DFT results

[DD-r2SCAN] sphalerite ZnTe, Cu_Zn, in its lowest form at each charge (remark: not checked against measurements): isotropic principal value of the elastic dipole (positive if it expands the crystal) (charge -1, Fermi level at the valence band top) = -2.6 eV